Calculated properties

crystal	space group	system	functional	remark	mean electron effective mass [m_e]
Na₂O₄S-V	-	biaxially strained by +3% in the (001) plane	DFT (PBEsol)	-	0.53
K₅LiS₃	P-62m	-	DFT (PBE)	-	0.35
MgO₄SnZn₂	P-42m	[001] axis strained uniaxially by -0.8%	DFT (PBE)	doubtful	0.42
La2Ti2O7	Cmc21	-3.6% uniaxial strain along [010], other dimensions held	WC	-	1.24
TiHfO4	Cmmm	+0.8% biaxial strain in the (001) plane	DFT-LDA	-	0.90
AsBiCa₂K₂	P4mm	-	DFT (PBEsol)	-	0.19
NbO₁₀P₂Ta	Pm	-	DFT (PBEsol)	-	2.66
O₉Pb₃Ti₂Zr	Cmm2	+2.25% [010]/[100] shear strain	PBE+U	-	0.35
F₃MoN₃Te	Cm	-	DFT (PBEsol)	doubtful	1.55
GaIn3O6	Cm	+2.4% biaxial strain in the (001) plane, other dimensions held	DFT (PBE)	-	0.16
MoO₆W	P4/n	-	DFT (PBEsol)	doubtful	0.24
Ge₂Si₃	C2/m	-	GFN1-xTB (tight binding)	doubtful: the gap is so narrow that the bands may be inverted	0.32